formula	space group	case	theory	volume per atom [Å^3/atom]
AuLiRb2H6	I4/mmm, No. 139	uniaxial [100] strain of +0.5%	DFT (r2SCAN)	16.0